Simulation summary

| compound | symmetry | system | theory | remark | result |
|---|---|---|---|---|---|
| the Σ57 (871)[-111] symmetric tilt grain boundary in fcc Cu | - | - | GGA-PBEsol | the same calculation in r2SCAN missed its lab check; a lower structure may exist; may depend on the cell's size | grain boundary formation energy 0.694 J/m² |
| clean NiSi(010) (Pnma setting, b the shortest axis) | - | F atom (bonded to Si of the surface) of reacted BF3 (split into BF2 (on Si) and F (on Si)), areal coverage of 0.89 per square nanometer | RPBE ΔSCF on r2SCAN+rVV10 geometries | its lab check passed, but had no case like this; the thin slab distorts; the surface is metastable, as it has a lower form; other products may be lower | E$_B$(F 1s) (E$_F$ = 0, calibrated to one experimental line) 684.98 eV |
| dissociation step *IrO(CH$_2$CHCHCH$_2$) → *IrO + *CH$_2$CHCHCH$_2$ on the (111) facet of Ir | - | - | harmonic transition-state theory on optB88-vdW//rev-vdW-DF2 | the same calculation in rev-vdW-DF2 missed its lab check on barriers | log10 of the forward rate constant in s⁻¹ at 200 °C 7.1; log10 of the forward rate constant in s⁻¹ at 300 °C 8.1; log10 of the forward rate constant in s⁻¹ at 400 °C 8.8; log10 of the reverse reaction rate per site in s⁻¹ at unit coverages and 300 °C 3.2 |
| shorted MIM capacitor with a wurtzite Al$_{0.67}$Sc$_{0.33}$N(0001) dielectric and Pt(111) electrodes | - | 8 cation planes thick, ordered alloy with zigzag chains of the rarer cation, fcc Pt strained to fit the film, abrupt single-domain model, with Al in place of all the outermost cations at its top interface, at the bottom electrode | LDA on r2SCAN+rVV10 geometries | the same calculation in r2SCAN+rVV10 missed its lab check; includes any change in the interface's bonding | switching-induced shift of the electron injection barrier (P away from minus toward the electrode) -0.40 eV |
| one V atom on a free-standing pristine MoSe$_2$ monolayer with the trigonal prismatic 1H structure | - | - | r2SCAN+rVV10 | not checked against measurements; the top is a crossing of two electronic states; a trap on the path costs more to leave; assumes that the spin changes freely | trans-sheet penetration energy barrier measured from the as-landed position 1.22 eV |
| InGaZnO$_4$ in the amorphous state | - | In atom (bonded to 6 O; 2.56 Å from the defect) at interstitial H (charge +1; as a hydroxyl; nearest metals Zn at 2.3 Å, Zn at 2.5 Å, In at 2.5 Å, In at 2.6 Å and In at 2.8 Å) | LAK on r2SCAN geometries | such values missed their lab check, which had only other elements; a learned potential made the glass | quadrupole coupling constant C_Q of ¹¹⁵In 285 MHz |
| single Mo atom adsorbed at a close-packed step of W(110) | - | - | GGA-PBEsol | the same calculation in r2SCAN+rVV10 missed its lab check on metal adatoms | adatom binding energy at the foot of the step, relative to the free atom (negative if bound) -6.854 eV |
| MoO$_2$F/Mo(321) | - | - | r2SCAN+rVV10//rev-vdW-DF2 | the same calculation in rev-vdW-DF2 missed its lab check on binding energies | ΔG$_{ads}$ (harmonic approximation, 200 °C, 10 Pa) -5.19 eV; ΔG$_{ads}$ (harmonic approximation, 300 °C, 10 Pa) -4.89 eV; ΔG$_{ads}$ (harmonic approximation, 400 °C, 10 Pa) -4.60 eV |
| the reaction SiHF2* → SiF2* + H* on Si-terminated Mo3Si(110) | - | - | harmonic transition-state theory on optB88-vdW//rev-vdW-DF2 | the same calculation in rev-vdW-DF2 missed its lab check on barriers | log10 of the forward rate constant in s⁻¹ at 200 °C 9.4; log10 of the forward rate constant in s⁻¹ at 300 °C 10.0; log10 of the forward rate constant in s⁻¹ at 400 °C 10.5; log10 of the reverse reaction rate per site in s⁻¹ at unit coverages and 300 °C 12.9 |
| Si(100)-(2×1), with one H on each dimer atom | - | F atom (bonded to Si of the surface; one of 2 alike) of reacted F2 (split into 2 × F (on Si)), coverage 0.85 per nm² | HSE06 ΔSCF on r2SCAN+rVV10 geometries | not checked against measurements; other products may be lower | ΔBE(F 1s) vs. F bonded to F in F$_2$(g) -6.12 eV |
| 16-formula-unit anatase TiO$_2$ supercell with 1 Te substituted for Ti | - | stress-free, space group P-4m2, the ideal anatase cell's axes a ≤ b, single domain at 0 K and fixed strain | GGA-PBEsol | the same calculation in r2SCAN+rVV10 missed its lab check; functionals give different space groups; the gap is narrow, which makes responses unsure | ε$_r$ along b between E = −1 and +1 MV/cm 81.2; induced polarization ΔP along b at E = 1 MV/cm 7.10 μC cm⁻²; W$_{st}$ (1 MV/cm, E ∥ b) 3.50 J/cm³ |
| TiN | Fm-3m | Cr on Ti's site at the top of the slip by 1/2[1-10] on (110) | RPBE on r2SCAN geometries | not checked against measurements | ΔE$_{seg}$ (site adjacent to the fault plane, nearest position, negative = segregation favored) -0.389 eV |